Compound & Space group & Method & Incompressibility [GPa] \\
\hline
La1 Si1 Zn1 & #194 & HSE12s & 79 \\
C2 Nb1 V2 & #166 & PET-MAD-S 1.6 (machine-learned potential) & 212 \\
WRh3Al4 & Pmmm & PBEsol & 207 \\
Pd2AgB & R3m & PET-OMat-S (machine-learned potential) & 117 \\
Ag1 Au2 Cu9 & #164 & MACE-MPA-0 (machine-learned potential) & 129 \\
SnPb2SSe2 & P-3m1 & PBEsol & 56 \\
As1 Li1 Na2 & #194 & PET-MAD-S 1.6+D3(BJ) (machine-learned potential) & 28 \\
Ge1 Pb1 Pt10 & #2 & MACE-MPA-0 (machine-learned potential) & 187 \\